According to r2SCAN, an In atom (bonded to 6 O; 3.77 Å from the defect) at an O vacancy holding one H (charge -1; as H on metal; the missing O was bonded to 1 Ga and 2 Zn; nearest metals Ga at 1.8 Å, Zn at 2.0 Å, Zn at 2.7 Å, Ga at 3.0 Å and Ga at 3.3 Å) in InGaZnO$_{4}$ quenched into the amorphous state at 3 K ps⁻¹ (remark: such values missed their lab check, which had only other elements; a learned potential made the glass; metals trap two of the electrons, and in HSE06 such forms are almost never as stable as charge +1; includes a lasting rearrangement of the glass; the sign means little, as η is near 1) has a nuclear quadrupole interaction constant C_Q(¹¹⁵In) of -120 MHz and an asymmetry parameter η of the electric field gradient tensor of 0.94. At the transition-state theory on HSE06-D3(BJ)//r2SCAN+rVV10 level, the reaction O-H* + Ru(EtCp)2 → O-Ru(EtCp)* + EtCpH (Ru(EtCp)2 = bis(ethylcyclopentadienyl)ruthenium) at a full inhibitor layer of methanesulfonic acid (bound by MeSO3H + OH* → CH3SO3* + H2O; 3.4 per nm²) on a-SiO$_{2}$ (4.1 OH/nm²) (1.45 nm² periodic slab, gas held at 10 Pa) (remark: not checked against measurements; a spectator ligand has slipped on or left its metal; one patch of a glass that a learned potential made; the slab has a lower form; with estimated vibrations) shows a base-10 logarithm of the per-site net rate in s⁻¹ at 150 °C, assuming no competing reactions of -42.5, a base-10 logarithm of the per-site net rate in s⁻¹ at 250 °C, assuming no competing reactions of -35.0 and a base-10 logarithm of the per-site net rate in s⁻¹ at 350 °C, assuming no competing reactions of -29.8. According to RPBE//rev-vdW-DF2, SiN on the (321) surface of molybdenum (remark: the same calculation in rev-vdW-DF2 missed its lab check) has a formation energy referenced to gas-phase NH$_{3}$, SiH$_{4}$ and H$_{2}$ of -1.42 eV. At the harmonic transition-state theory on RPBE//rev-vdW-DF2 level, the decomposition SiHF$_{2}$* → SiHF* + F* over Si-terminated IrSi(011), indexed with b < a < c (remark: the saddle has no imaginary mode on a rigid slab; the barrier may be far too high, as the path may not begin at the reactant's lowest pose) shows a decadic logarithm of the forward rate coefficient in s⁻¹ at 200 °C of 7.9, a decadic logarithm of the forward rate coefficient in s⁻¹ at 300 °C of 8.7, a decadic logarithm of the forward rate coefficient in s⁻¹ at 400 °C of 9.3 and a 300 °C reverse rate constant per site at unit coverages, log10(k/s⁻¹) of 6.6. According to r2SCAN ΔSCF on r2SCAN+rVV10 geometries, an O atom (bonded to C, and to Si of the surface; O-C 1.20 Å, O-surface Si 1.95 Å) of intact adsorbed Cr(CO)6 on bare Si(100) p(2×2) surface with tilted dimers (surface concentration Γ = 0.85 nm⁻²) (remark: not checked against measurements; less sure, as electrons probably drifted into a level that the hole pulls down) has an O 1s binding energy shift relative to O bonded to C in gas-phase Cr(CO)$_{6}$ of -1.11 eV and a core-hole screening part of the O 1s CLS relative to O bonded to C in an isolated Cr(CO)$_{6}$ molecule of -1.95 eV. According to r2SCAN, hcp Ru (11$\bar{2}$4)[1$\bar{1}$00] symmetric tilt grain boundary containing O (Ru substitutional site, 0.8 Å off the boundary plane, 1 solute/0.65 nm²) (remark: this method missed its lab check; the solute relaxes over 1 Å off that site) has a solute segregation energy, referenced to an interstitial site in bulk Ru (negative values favour segregation) of -1.42 eV. According to r2SCAN+rVV10, the band of the bend of OH bonded to two Hf (the higher in wavenumber of 2 such; 3 modes per cell) on hydroxylated monoclinic HfO$_{2}$($\bar{1}$11) with terminal OH, bridging OH and H$_{2}$O densities of 2.3, 2.3 and 2.3 nm⁻² respectively (in-plane cell area of 1.3 nm²) (remark: such values missed their lab check in r2SCAN+rVV10) has an intensity-weighted mean harmonic frequency of 925 1/cm and a ν̃_harm with H replaced by ²H of 675 1/cm.